MnCoCuAl [P4mm], (110) surface, 6.3 Å film | DFT-PBE (remark: not the ground state) | surface energy: 1.6 J m-2
3C-GeC, Li(i)^{×} defect, 32-atom supercell | DFT-PBEsol (remark: doubtful) | total spin moment per cell: 0.312 Bohr magnetons | max. atomic spin moment m_s: 0.003 Bohr magnetons
rhombohedral InGaO3 [R32, No. 155] | DFT-PBE | conduction-band effective mass: 0.16 mₑ
WMoN2 [P-3m1], (10-10) surface, 7.3 Å film | DFT-PBEsol | density of states N(E) averaged over approximately E_F ± 0.2 eV: 0.399 states/eV per atom